compound  system  theory  remark  ε(+5/+4) above E_V of bixbyite In2O3 [eV]
N_O-H complex near the amorphous Al2O3/bixbyite In2O3(001) interface  7.2 Å from interface 1, on the bixbyite In2O3 side  HISS  one site in one model; a metastable level in HSE06; the passivant doesn't stay bonded at the defect; a nearby site is lower; a lower state of another sort isn't counted; includes a wider rearrangement of the stack; an unsure charge correction; its depth differs with its charge; the same calculation in HSE06 missed its lab check  2.40